Calculated properties

Formula, Symmetry, Case, Method, Net moment [μB/atom]
Cu4Co, "R-3m, #166", -, DFT-r2SCAN, 0.4
CrVO4 (chromium(III) vanadate), "Cmmm, #65", [001] axis strained uniaxially by -1%, DFT-PBE, 0.5